Computed values

compound  theory  d_min(C–Ir), adsorbate C to surface Ir [Å]  C–H bond length in the adsorbate [Å]  longest carbon-carbon bond length in the adsorbate [Å]
CH2CHCH/Ir(211)  rev-vdW-DF2  2.01  1.10  1.49